DFT results

formula & symmetry & case & method & remark & result & expt. \\
\hline
Cu₂ZnGa₂S₅ & Cm & -1.2% biaxial strain in the (010) plane & HSE06 & - & computed electronic band gap 1.75 eV & - \\
SiGe & Pmma & - & rMS-RPBEl & - & configurational energy (P4322 ordering taken as zero) 0.459 meV atom⁻¹ & - \\
HfIn₂F₈ & C2/m & - & PBEsol & - & ε(0) 7.0 & - \\
SnReS₄ & C2/m & at 6 GPa & HISS & - & computed electronic band gap 0.00 eV & - \\
BiNi₂GaO₆ & R3 & - & LDA & - & mean atomic volume 10.1 A^3/atom & - \\
BiNbO₄ & Cmc2₁ & +1.5% biaxial strain in the (001) plane & HSE06 & - & lattice parameter a 3.951 Å; unit cell dimension b 15.38 Å; c 5.598 Å; D_calc 7.145 g/cm3; average nearest-neighbour interatomic distance 2.006 Å; smallest first-neighbour distance of oxygen 1.836 Å & unstrained BiNbO4 (phase not stated): density 7.297 g/cm³ (from XRD lattice parameters) \\
Mg₃Pd₃P₄ & P-43m & - & PBEsol & - & heat of formation -0.38 eV per atom & - \\
CuIrNiAl & Pmmm & - & PBEsol+SOC & - & DOS near EF (about ±0.2 eV) 0.435 states/eV per atom & - \\
TiMnPd6 & P4/mmm & at 10 GPa & LDA & - & DOS near EF (about ±0.2 eV) 0.693 states/eV per atom; near-EF spin polarization 29.66 %; maximum site-projected spin moment 3.670 Bohr magnetons & - \\
KNa₂P & Pmmn & - & PBEsol & doubtful: the gap is so narrow that the bands may be inverted & effective mass of electrons 0.09 mₑ & - \\
Cs₂AuBi & Cmcm & -1.5% biaxial strain in the (100) plane & MACE-MPA-0 (machine-learned potential) & - & mean atomic volume 45.1 A^3/atom & - \\
Au₃Ge & Imm2 & - & LDA & - & mean atomic volume 17.5 A^3/atom & - \\
Be4ZnSe5 & I-4m2 & - & HSE06 & - & computed electronic band gap 3.42 eV & - \\
PtCo₃Al₄ & P4/mmm & - & HSE06 & - & DOS near EF (about ±0.2 eV) 0.130 states/eV per atom & - \\
wolframite-type MnMoO₄ & - & -2.25% biaxial strain in the (001) plane & PBEsol & - & maximum site-projected spin moment 4.036 Bohr magnetons; energy relative to the unstrained structure 7.462 meV atom⁻¹; average in-plane normal stress (+ tensile, − compressive) -4.661 GPa & - \\
ordered YAgSe₀.₇₅S₀.₂₅Te & Pm & - & MACE-MPA-0 (machine-learned potential) & - & mean atomic volume 27.4 A^3/atom & - \\